Ca substituting for Ba in BaPtSi3 [I4mm] (1 in 5) was studied in GGA-PBEsol, where its D(E) averaged from about 0.4 eV below to about 0.4 eV above EF equals 0.314 states/eV per atom.